First-principles data

- WCrO4 (Cmmm), substitutional Sb impurity at the W site, 1/4 substitution: HSE06 (remark: not the ground state; doubtful: the cells may differ in a second way, such as a distortion that only some of them made, so their differences needn't come from the stated change) DOS within ~0.4 eV of EF 0.004 states/eV per atom, total magnetization of the cell 13 Bohr magnetons
- TaPd (P4/nmm), substitutional Ca impurity at the Pd site, 1/16 substitution: r2SCAN DOS within ~0.4 eV of EF 0.690 states/eV per atom
- CaMgCu2P2 (P-3m1), neutral native P interstitial, 24-atom supercell: r2SCAN DOS within ~0.4 eV of EF 0.245 states/eV per atom
- ScPtAu (I4mm): SG4 DOS within ~0.4 eV of EF 0.477 states/eV per atom